First-principles data

monoclinic TiSiN2O(010) slab (space group Cc, no. 9), film thickness 5.8 Å
functional: DFT-LDA
remark: doubtful: it includes the strain energy of another functional's geometry
surface energy: 1.71 J/m²